Task: estimate the DD-r2SCAN result for an Auᵢ center in diamond cubic Si (total magnetization (μB): 0 for q = +1, 1 for q = 0) (remark: one charge is never the lowest (negative U)).
Answer: mass-weighted structural difference ΔQ = (Σ mi ΔR_i²)^½ between charge states +1 and 0 16.41 amu^½ Å and largest atom displacement on changing charge state, +1/0 1.14 Å

Q: What does DFT (r2SCAN) give for a Be_C center in 4H-SiC in P6₃mc (C_k site, net magnetic moment 1 μB when the charge is -1 and 0 μB when it is -2) (remark: the same atoms are lower as another defect)?
A: The mass-weighted structural difference ΔQ = (Σ mi ΔR_i²)^½ between charge states -1 and -2 is 0.97 amu^½ Å and the largest atom displacement on changing charge state, -1/-2 is 0.08 Å.

Task: estimate the HISS result for a Nᵢ center in monoclinic HfO₂ in P2₁/c (total magnetization (μB): 1 for q = 0, 0 for q = -1).
Answer: mass-weighted structural difference ΔQ = (Σ mi ΔR_i²)^½ between charge states 0 and -1 4.02 amu^½ Å and largest atom displacement on changing charge state, 0/-1 0.40 Å

Q: What does HISS give for a Ta_Si center in β-Si₃N₄ in P6₃/m (total magnetization (μB): 0 for q = +1, 1 for q = 0)?
A: The mass-weighted structural difference ΔQ = (Σ mi ΔR_i²)^½ between charge states +1 and 0 is 1.71 amu^½ Å and the largest atom displacement on changing charge state, +1/0 is 0.11 Å.

Q: What does HISS give for the Al_Zn–Vac_O complex in monoclinic InGaZnO₄ in P2/m (cations ordered, O site, first shell of 3 In + 1 Zn with mean distance 2.12 Å, m_tot = 1 μB at q = +2 and 0 μB at q = +1, metastable (not lowest-energy) state at q = +1) (remark: one charge is never the lowest (negative U); the pair isn't bound at some charges)?
A: The mass-weighted structural difference ΔQ = (Σ mi ΔR_i²)^½ between charge states +2 and +1 is 3.69 amu^½ Å and the largest atom displacement on changing charge state, +2/+1 is 0.19 Å.

Task: estimate the DD-r2SCAN result for a W_Ga center in wurtzite GaN (total magnetization (μB): 0 for q = +3, 1 for q = +2).
Answer: mass-weighted structural difference ΔQ = (Σ mi ΔR_i²)^½ between charge states +3 and +2 1.41 amu^½ Å and largest atom displacement on changing charge state, +3/+2 0.08 Å

Task: estimate the DD-r2SCAN result for interstitial Rh in alpha-Al2O3 in R-3c (net spin 0 μB at charge -1 and 1 μB at charge -2) (remark: the same atoms are lower as another defect).
Answer: mass-weighted structural difference ΔQ = (Σ mi ΔR_i²)^½ between charge states -1 and -2 3.95 amu^½ Å and largest atom displacement on changing charge state, -1/-2 0.31 Å

Task: estimate the DD-r2SCAN result for the As_Si–Hᵢ complex in quartz (SiO₂) in P3₂21 (spin state with total moment 1 μB for defect charge +1 and 0 μB for defect charge 0, metastable form of the defect at charge 0) (remark: one charge is never the lowest (negative U)).
Answer: mass-weighted structural difference ΔQ = (Σ mi ΔR_i²)^½ between charge states +1 and 0 5.47 amu^½ Å and largest atom displacement on changing charge state, +1/0 0.57 Å